low-density amorphous InGaZnO4 (5.24 g/cm³), Ga atom (neighbours O at 1.84, 1.87, 1.88 and 1.94 Å; nearest metal Zn at 3.05 Å; 3.89 Å from the defect) at an O vacancy (charge +1; the missing O was bonded to 2 Ga and 1 Zn; nearest metals Ga at 1.8 Å, Ga at 1.8 Å, Zn at 2.1 Å, Zn at 2.9 Å and Zn at 3.6 Å) by HSE06 on r²SCAN geometries (remark: not checked against measurements; a learned potential made the glass; the structure isn't a minimum in HSE06; this method's Ga and In couplings were 30 to 70% too small in two measured radicals; the isotropic part lacks core polarization; this form is never the stable one in HSE06) → isotropic ⁶⁹Ga hyperfine interaction A_iso 77.4 MHz, ⁶⁹Ga hyperfine tensor principal component with the smallest absolute value 74.1 MHz, principal ⁶⁹Ga HFCC (middle in magnitude) 74.5 MHz, largest-magnitude principal component of the gallium-69 hyperfine interaction 83.7 MHz
Ga2O3 with an amorphous structure, Ga atom (neighbours O at 1.84, 1.85 and 1.89 Å; nearest metal Ga at 3.17 Å; 3.75 Å from the defect) with the most spin in its sphere at an O vacancy holding two H (charge +1; as one H on metal and a hydroxyl; the missing O was bonded to 3 Ga; nearest metals Ga at 2.0 Å, Ga at 2.2 Å, Ga at 2.6 Å, Ga at 2.7 Å and Ga at 2.9 Å) by r2SCAN (remark: not checked against measurements; a learned potential made the glass; this method's Ga and In couplings were 30 to 70% too small in two measured radicals; the isotropic part lacks core polarization; this form is never the stable one in HSE06) → isotropic ⁶⁹Ga hyperfine interaction A_iso 2867 MHz, ⁶⁹Ga hyperfine tensor principal component with the smallest absolute value 2785 MHz, principal ⁶⁹Ga HFCC (middle in magnitude) 2786 MHz, largest-magnitude principal component of the gallium-69 hyperfine interaction 3031 MHz